Calculations on BaMn(SO4)2 (space group P321) with r2SCAN+U yield a calculated band gap of 5.33 eV.
With HSE, we obtain for Li2ZnZr2N4 (space group Pm) a calculated band gap of 2.59 eV.
With r²SCAN, we obtain for Na3CuSe2 (space group R-3c) a calculated band gap of 2.25 eV.
With HSE, we obtain for BaZnO2 (space group I-42d) a calculated band gap of 3.94 eV.